With PBEsol, we obtain for V_Ti⁰ in beta-AuTi₃ (space group No. 223) (32-atom host supercell, Ti-rich regime) a formation energy E_f of 2.68 eV.
With PBEsol, we obtain for V_Ga⁰ (site 2 of 4) in monoclinic Ga₄In₂AsSb₅ (space group No. 6) (24-atom cell, chemical potentials of the pure elements) a formation energy E_f of 2.13 eV.
Calculations on V_P⁰ (next to 3 Al and 1 In) in trigonal Al₂InP₃ (space group No. 156) (24-atom cell, chemical potentials of the pure elements) with PBEsol+D3(BJ) (remark: doubtful: it includes the strain energy of another functional's geometry) yield a formation energy E_f of 3.76 eV.
Calculations on V_Sr⁰ (site 2 of 2) in trigonal Ti₂ZrSr₃O₉ (space group No. 164) (30-atom cell, chemical potentials of the pure elements) with LDA yield a formation energy E_f of 9.27 eV.